{"compound": "Mg₄VN₄", "space_group": "P4̄3m", "system": "-1.2% biaxial strain in the (001) plane", "method": "r2SCAN+rVV10", "computed E_gap [eV]": 0.0}
{"compound": "Zn2SSe", "space_group": "R3m", "system": "+2.4% uniaxial strain along [0001]", "method": "r2SCAN", "computed E_gap [eV]": 2.0}
{"compound": "potassium cadmium trichloride", "space_group": "Pm3̄m", "method": "WC", "computed E_gap [eV]": 1.6}
{"compound": "SnGeS4", "system": "sheet, on the lattice of SnGeSe4", "method": "LDA", "computed E_gap [eV]": 0.8}
{"compound": "Ta₃NbO₁₀", "space_group": "Pm", "system": "at 20 GPa", "method": "HSE06@PBE", "computed E_gap [eV]": 4.1}
{"compound": "Nb₂WMo₂", "space_group": "R3̄m", "method": "r2SCAN", "computed E_gap [eV]": 0.0}
{"compound": "AlInN₂", "space_group": "R3̄m", "method": "HSE06@PBE", "computed E_gap [eV]": 3.3, "observed": "Al0.5In0.5N (alloy, wurtzite, P63mc): optical gap = 2.56 eV (film, sputtered on sapphire, degenerate n-type 10^20-10^21 cm-3, Burstein-Moss shifted)"}
{"compound": "InGa₄YN₆", "space_group": "P3m1", "method": "PBE0@PBE", "computed E_gap [eV]": 2.5}